DFT results

SOGGA gives Ta2Cd (space group I4/mmm, tetragonal) a C44 of 102.3 GPa. MACE-MPA-0 (machine-learned potential) predicts that In4SnSb2Se (space group I-42m, tetragonal) has a C44 of 19.72 GPa, a Voigt-Reuss-Hill Poisson ratio ν_VRH of 0.329, a longitudinal wave velocity of the polycrystalline aggregate of 3.351 km s⁻¹, a S-wave velocity of the polycrystalline material of 1.690 km s⁻¹ and a Debye temperature from elastic wave velocities of 172.9 K. GFN1-xTB (tight binding) predicts that ordered Sn0.25Si0.75 (space group P-4m2, tetragonal) has a C44 of 38.77 GPa, a Voigt-Reuss-Hill Poisson ratio ν_VRH of 0.320, a hardness (Vickers, empirical estimate) of 4.963 GPa, a longitudinal wave velocity of the polycrystalline aggregate of 5.957 km s⁻¹, a S-wave velocity of the polycrystalline material of 3.067 km s⁻¹ and a Debye temperature from elastic wave velocities of 353.9 K. PET-OMAD-S (machine-learned potential) predicts that Ta2WSiC4 (space group P3m1, trigonal) has a C44 of 47.79 GPa, a Voigt-Reuss-Hill Poisson ratio ν_VRH of 0.358, a longitudinal wave velocity of the polycrystalline aggregate of 5.613 km s⁻¹, a S-wave velocity of the polycrystalline material of 2.642 km s⁻¹ and a Debye temperature from elastic wave velocities of 379.3 K. hybrid DFT (HSE06) predicts that CaSnTe2 (space group P4/mmm) has a C44 of 14.76 GPa, a Voigt-Reuss-Hill Poisson ratio ν_VRH of 0.249, a longitudinal wave velocity of the polycrystalline aggregate of 3.788 km s⁻¹, a S-wave velocity of the polycrystalline material of 2.189 km s⁻¹ and a Debye temperature from elastic wave velocities of 226.8 K. PET-OMat-S (machine-learned potential) gives Mn2FePdNi2 (space group P3m1) a C44 of 38.74 GPa, a Voigt-Reuss-Hill Poisson ratio ν_VRH of 0.365, a longitudinal wave velocity of the polycrystalline aggregate of 4.519 km s⁻¹, a S-wave velocity of the polycrystalline material of 2.086 km s⁻¹ and a Debye temperature from elastic wave velocities of 300.2 K. PET-OMat-S (machine-learned potential) predicts that BaIrRhP2 (space group I-4m2, tetragonal) has a C44 of 29.24 GPa, a Voigt-Reuss-Hill Poisson ratio ν_VRH of 0.286, a longitudinal wave velocity of the polycrystalline aggregate of 4.219 km s⁻¹, a S-wave velocity of the polycrystalline material of 2.308 km s⁻¹ and a Debye temperature from elastic wave velocities of 281.2 K. PET-MAD-S 1.6 (machine-learned potential) gives In2Al3AsBi4 (space group R3m, rhombohedral) (at the lattice parameters of In2Al3AsSb4) a C44 of 19.46 GPa, a Voigt-Reuss-Hill Poisson ratio ν_VRH of 0.332, a longitudinal wave velocity of the polycrystalline aggregate of 3.677 km s⁻¹, a S-wave velocity of the polycrystalline material of 1.843 km s⁻¹ and a Debye temperature from elastic wave velocities of 197.4 K. MACE-MPA-0 (machine-learned potential) gives W5VN6 (space group P3m1, trigonal) (remark: doubtful: the cell is unstable against strain in DFT) a C44 of 46.92 GPa, a Voigt-Reuss-Hill Poisson ratio ν_VRH of 0.372, a longitudinal wave velocity of the polycrystalline aggregate of 4.622 km s⁻¹, a S-wave velocity of the polycrystalline material of 2.084 km s⁻¹ and a Debye temperature from elastic wave velocities of 309.6 K. MACE-MPA-0 (machine-learned potential) predicts that Y8GaSb3Te4 (space group R-3m, rhombohedral) has a C44 of 45.75 GPa, a Voigt-Reuss-Hill Poisson ratio ν_VRH of 0.253, a longitudinal wave velocity of the polycrystalline aggregate of 4.111 km s⁻¹, a S-wave velocity of the polycrystalline material of 2.365 km s⁻¹ and a Debye temperature from elastic wave velocities of 253.0 K. PET-OMat-S (machine-learned potential) predicts that MnAuLi (space group I4mm) has a C44 of 41.67 GPa and a Voigt-Reuss-Hill Poisson ratio ν_VRH of 0.344. MACE-MPA-0 (machine-learned potential) predicts that Ba4Zr3O10 (space group I4/mmm) has a C44 of 55.58 GPa, a Voigt-Reuss-Hill Poisson ratio ν_VRH of 0.273, a longitudinal wave velocity of the polycrystalline aggregate of 6.065 km s⁻¹, a S-wave velocity of the polycrystalline material of 3.387 km s⁻¹ and a Debye temperature from elastic wave velocities of 442.5 K. MACE-MPA-0 (machine-learned potential) gives AuInSnTe4 (space group I-4, tetragonal) a C44 of 15.24 GPa, a Voigt-Reuss-Hill Poisson ratio ν_VRH of 0.303, a longitudinal wave velocity of the polycrystalline aggregate of 2.486 km s⁻¹, a S-wave velocity of the polycrystalline material of 1.321 km s⁻¹ and a Debye temperature from elastic wave velocities of 133.8 K. DFT (PBEsol) predicts that CdTa2Mo (space group P4/mmm, tetragonal) has a C44 of 95.46 GPa, a Voigt-Reuss-Hill Poisson ratio ν_VRH of 0.310, a longitudinal wave velocity of the polycrystalline aggregate of 4.558 km s⁻¹, a S-wave velocity of the polycrystalline material of 2.391 km s⁻¹ and a Debye temperature from elastic wave velocities of 306.4 K. DFT (PBEsol) gives B2 InY (space group Pm-3m, cubic) a C44 of 51.10 GPa and a Voigt-Reuss-Hill Poisson ratio ν_VRH of 0.338. PET-OMat-S (machine-learned potential) gives Pb4GeS2Se3 (space group R-3m, rhombohedral) a C44 of 41.16 GPa, a Voigt-Reuss-Hill Poisson ratio ν_VRH of 0.269, a longitudinal wave velocity of the polycrystalline aggregate of 3.357 km s⁻¹, a S-wave velocity of the polycrystalline material of 1.887 km s⁻¹ and a Debye temperature from elastic wave velocities of 207.5 K. MACE-MPA-0 (machine-learned potential) gives ZrN (space group P-62m, hexagonal) (at the lattice parameters of ZrO) a C44 of 83.15 GPa, a Voigt-Reuss-Hill Poisson ratio ν_VRH of 0.337, a longitudinal wave velocity of the polycrystalline aggregate of 6.917 km s⁻¹, a S-wave velocity of the polycrystalline material of 3.432 km s⁻¹ and a Debye temperature from elastic wave velocities of 485.9 K. In the lab, unstrained ZrN (B1, Fm-3m) shows a Debye temperature of 515 K (calorimetric, computed per mole of metal atoms only, low-temperature specific heat). In the lab, unstrained ZrN (Fm-3m) shows a Poisson's ratio of 0.25. PET-OMat-S (machine-learned potential) predicts that BaTeWO6 (space group P3, trigonal) has a C44 of 26.43 GPa, a Voigt-Reuss-Hill Poisson ratio ν_VRH of 0.291, a longitudinal wave velocity of the polycrystalline aggregate of 3.777 km s⁻¹, a S-wave velocity of the polycrystalline material of 2.049 km s⁻¹ and a Debye temperature from elastic wave velocities of 263.8 K. PET-MAD-S 1.6 (machine-learned potential) predicts that Hf2TaB6 (space group P6/mmm, hexagonal) has a C44 of 239.8 GPa, a Voigt-Reuss-Hill Poisson ratio ν_VRH of 0.133, a longitudinal wave velocity of the polycrystalline aggregate of 6.553 km s⁻¹, a S-wave velocity of the polycrystalline material of 4.265 km s⁻¹ and a Debye temperature from elastic wave velocities of 655.6 K. PET-OMat-S (machine-learned potential) predicts that Ca2LiGa3Al4 (space group P-4m2, tetragonal) has a C44 of 33.31 GPa, a Voigt-Reuss-Hill Poisson ratio ν_VRH of 0.233, a longitudinal wave velocity of the polycrystalline aggregate of 5.295 km s⁻¹, a S-wave velocity of the polycrystalline material of 3.126 km s⁻¹ and a Debye temperature from elastic wave velocities of 377.7 K. SevenNet-0 (machine-learned potential) gives Y6Sc2CN (space group P4/mmm, tetragonal) a C44 of 16.83 GPa, a Voigt-Reuss-Hill Poisson ratio ν_VRH of 0.335, a longitudinal wave velocity of the polycrystalline aggregate of 4.694 km s⁻¹, a S-wave velocity of the polycrystalline material of 2.338 km s⁻¹ and a Debye temperature from elastic wave velocities of 269.1 K. SevenNet-0 (machine-learned potential) gives EuGaPb (space group P6_3/mmc, hexagonal) a C44 of 17.56 GPa, a Voigt-Reuss-Hill Poisson ratio ν_VRH of 0.372, a longitudinal wave velocity of the polycrystalline aggregate of 2.559 km s⁻¹, a S-wave velocity of the polycrystalline material of 1.155 km s⁻¹ and a Debye temperature from elastic wave velocities of 126.3 K. Stillinger-Weber (force field) gives ordered Hg0.2Cd0.8Se0.4Te0.6 (space group R3m, rhombohedral) a C44 of 19.69 GPa, a Voigt-Reuss-Hill Poisson ratio ν_VRH of 0.298, a longitudinal wave velocity of the polycrystalline aggregate of 3.458 km s⁻¹, a S-wave velocity of the polycrystalline material of 1.856 km s⁻¹ and a Debye temperature from elastic wave velocities of 195.7 K. SevenNet-0 (machine-learned potential) gives Ca5Au4In (space group P4/mmm, tetragonal) a C44 of 17.40 GPa, a Voigt-Reuss-Hill Poisson ratio ν_VRH of 0.347, a longitudinal wave velocity of the polycrystalline aggregate of 3.031 km s⁻¹, a S-wave velocity of the polycrystalline material of 1.469 km s⁻¹ and a Debye temperature from elastic wave velocities of 167.3 K. Stillinger-Weber (force field) predicts that Cd6S5Se (space group R3m, rhombohedral) has a C44 of 36.97 GPa, a Voigt-Reuss-Hill Poisson ratio ν_VRH of 0.229, a longitudinal wave velocity of the polycrystalline aggregate of 4.745 km s⁻¹, a S-wave velocity of the polycrystalline material of 2.815 km s⁻¹ and a Debye temperature from elastic wave velocities of 316.1 K. PET-OMat-S (machine-learned potential) gives Li8Ga (space group I4/mmm, tetragonal) (remark: doubtful: it relaxed to a cell whose proportions differ from the given one's by over 8%) a C44 of 10.86 GPa, a Voigt-Reuss-Hill Poisson ratio ν_VRH of 0.326, a longitudinal wave velocity of the polycrystalline aggregate of 4.560 km s⁻¹, a S-wave velocity of the polycrystalline material of 2.317 km s⁻¹ and a Debye temperature from elastic wave velocities of 294.9 K. MACE-MPA-0 (machine-learned potential) predicts that TiCo2NiSi5 (space group P3m1, trigonal) has a C44 of 44.25 GPa, a Voigt-Reuss-Hill Poisson ratio ν_VRH of 0.354, a longitudinal wave velocity of the polycrystalline aggregate of 6.912 km s⁻¹, a S-wave velocity of the polycrystalline material of 3.286 km s⁻¹ and a Debye temperature from elastic wave velocities of 460.4 K. MACE-MPA-0 (machine-learned potential) gives SnPb2Se3 (space group P-3m1) a C44 of 32.26 GPa, a Voigt-Reuss-Hill Poisson ratio ν_VRH of 0.296, a longitudinal wave velocity of the polycrystalline aggregate of 3.161 km s⁻¹, a S-wave velocity of the polycrystalline material of 1.702 km s⁻¹ and a Debye temperature from elastic wave velocities of 183.3 K. PET-OMat-S (machine-learned potential) predicts that Pt5CuZn4 (space group P4/mmm, tetragonal) has a C44 of 80.60 GPa, a Voigt-Reuss-Hill Poisson ratio ν_VRH of 0.342, a longitudinal wave velocity of the polycrystalline aggregate of 4.145 km s⁻¹, a S-wave velocity of the polycrystalline material of 2.031 km s⁻¹ and a Debye temperature from elastic wave velocities of 278.9 K. PET-OMat-S (machine-learned potential) predicts that K2CeF6 (space group P-62m, hexagonal) has a C44 of 16.16 GPa, a Voigt-Reuss-Hill Poisson ratio ν_VRH of 0.291, a longitudinal wave velocity of the polycrystalline aggregate of 4.283 km s⁻¹, a S-wave velocity of the polycrystalline material of 2.325 km s⁻¹ and a Debye temperature from elastic wave velocities of 307.1 K. DFT (r2SCAN) gives Sc2RuPt (space group Fm-3m) a C44 of 70.34 GPa, a Voigt-Reuss-Hill Poisson ratio ν_VRH of 0.321, a longitudinal wave velocity of the polycrystalline aggregate of 5.074 km s⁻¹, a S-wave velocity of the polycrystalline material of 2.605 km s⁻¹ and a Debye temperature from elastic wave velocities of 338.6 K. SevenNet-0 (machine-learned potential) gives BaBiPO6 (space group P312, trigonal) a C44 of 33.20 GPa, a Voigt-Reuss-Hill Poisson ratio ν_VRH of 0.335, a longitudinal wave velocity of the polycrystalline aggregate of 4.713 km s⁻¹, a S-wave velocity of the polycrystalline material of 2.348 km s⁻¹ and a Debye temperature from elastic wave velocities of 317.2 K.